Simulation summary

## Sn_In-H complex near the a-HfO2/a-In2O3 interface, 3.0 Å deep in a-In2O3, measured from interface 1
HISS results
remark: one site in one model; a metastable level in HSE06; the glass itself may hold the carrier; the same calculation in HSE06 missed its lab check
transition level above valence band of amorphous In2O3 (+3/+2): 0.59 eV